First-principles data

formula & system & theory & remark & result \\
\hline
titanium-doped HfO₂, antipolar orthorhombic phase (Pbca), dopant concentration 25% of cation sites & stress-free, one quasi-random Hf24Ti8O64 cell & HSE06 on r2SCAN+rVV10 geometries & not checked against measurements & theoretical band gap (counting any defect levels) 4.2 eV \\
rock salt-type GaN:Mg,Si (8.33% Mg, 8.33% Si, relative to all cations) & stress-free, one quasi-random Ga40Mg4Si4N48 cell & PBEsol & the same calculation in HSE06 missed its lab check & theoretical band gap (counting any defect levels) 1.0 eV \\
aluminum and tantalum co-doped HfO₂, antipolar orthorhombic phase (Pbca), at 3.12% and 3.12% of cation sites, respectively & stress-free, one quasi-random Hf30AlTaO64 cell & r2SCAN+rVV10 & not checked against measurements & theoretical band gap (counting any defect levels) 4.2 eV \\
perovskite CaTiO3 with 2 Hf for Ti in 8 formula units & one quasi-random cell, stress-free, space group P21 & HSE06 on r2SCAN+rVV10 geometries & not checked against measurements & theoretical band gap 4.1 eV \\
AlN (wurtzite), Dy content 25% of cation sites & stress-free, one quasi-random Al36Dy12N48 cell & r2SCAN+rVV10 & the same calculation in HSE06 missed its lab check; 4f levels left out & theoretical band gap (counting any defect levels) 3.3 eV \\
polar orthorhombic (Pca21) ZrO2 with Nb on 3.12% of the cation sites and N on 1.56% of the anion sites & stress-free, one quasi-random Zr31NbO63N cell, uniform polarization reversal with the polar and spacer layers swapping roles & HSE06 on r2SCAN+rVV10 geometries & the band's highest image may be no saddle; another path to the same state is lower & theoretical band gap (at the transition state) 4.9 eV \\
perovskite BaTiO3 with 2 Ga for Ti and 1 O vacancy in 8 formula units & lowest arrangement found, stress-free, space group P4mm & r2SCAN+rVV10 & not checked against measurements & theoretical band gap 2.5 eV \\
rock salt Al0.67Sc0.33N with Lu on 12.5% of the cation sites & stress-free, one quasi-random Al26Sc16Lu6N48 cell & HSE06 on r2SCAN+rVV10 geometries & this method missed its lab check & theoretical band gap (counting any defect levels) 1.8 eV \\